At the CHGNet 0.3.0+D3(BJ) (machine-learned potential) level, AuO2F6 (P-1) (at 4 gigapascals) (remark: without LO-TO splitting) shows a maximum zone-center phonon frequency (no LO-TO splitting) of 1803 1/cm.
At the optB88-vdW level, ScIrPdIn (I-4m2) shows a cell volume per atom of 17.2 A^3/atom.
According to PET-OMAD-S (machine-learned potential), TaCu2 (Immm) has a bulk modulus K of 166 GPa.
According to GGA-PBEsol, TlPbTeI (R3m) (remark: doubtful) has an electron band mass of 0.21 mₑ.